DFT results

compound  space group  system  theory  remark  result
bare bixbyite In2O3(111)  -  top In atom (originally bonded to 5 O) carrying 2 OiPr (the surface has 2 H on its O atoms), 1.78 nm² cell  r2SCAN+rVV10  a state may be metastable  Bader charge of the In atom 1.90 e; total Bader charge of the ligands -1.29 e; outward displacement of the In atom -0.07 Å; length of the In atom's shortest bond to the surface 2.08 Å; number of the In atom's remaining bonds to the surface 3
2H-MoSe2  P63/mmc  In on Mo's site  r2SCAN+rVV10  this charge state isn't settled  Bader charge of the In atom (defect charge 0) 1.17 e; Bader charge of the In atom (defect charge -1) 1.18 e
InF3 (01-12)  -  top In atom (originally bonded to 6 F) carrying 1 OCH3 (the surface has 1 F fewer), 1.17 nm² cell  r2SCAN+rVV10  -  Bader charge of the In atom 2.19 e; total Bader charge of the ligands -0.60 e; outward displacement of the In atom 0.01 Å; length of the In atom's shortest bond to the surface 2.08 Å; number of the In atom's remaining bonds to the surface 5
HfZrO4 (HZO)  #2  indium incorporated on the hafnium sublattice, an ordered alloy  r²SCAN  -  Bader charge of the In atom (defect charge +1) 2.03 e; Bader charge of the In atom (defect charge -1) 2.03 e
As2Se3  C2/m  In on As's site, on the 4i site with 6 Se neighbours at a mean 2.68 Å  r2SCAN+rVV10  this charge state isn't settled  Bader charge of the In atom (defect charge -2) 1.19 e
HfO2  Pca21  In on Hf's site  r²SCAN  -  Bader charge of the In atom (defect charge +1) 2.04 e; Bader charge of the In atom (defect charge -1) 2.03 e
clean GaN(0001) surface with gallium adatoms in a (2×2) arrangement  -  neutral In atom on Ga's site, 1.05 nm² cell  r2SCAN+rVV10  -  Bader charge of the In atom (in an adatom's place) 0.10 e; Bader charge of the In atom (in the top atomic layer (a site that bears an adatom)) 0.89 e; Bader charge of the In atom (in the top atomic layer (a threefold site)) 1.34 e; Bader charge of the In atom (in the third atomic layer) 1.56 e; Bader charge of the In atom (in the fifth atomic layer) 1.58 e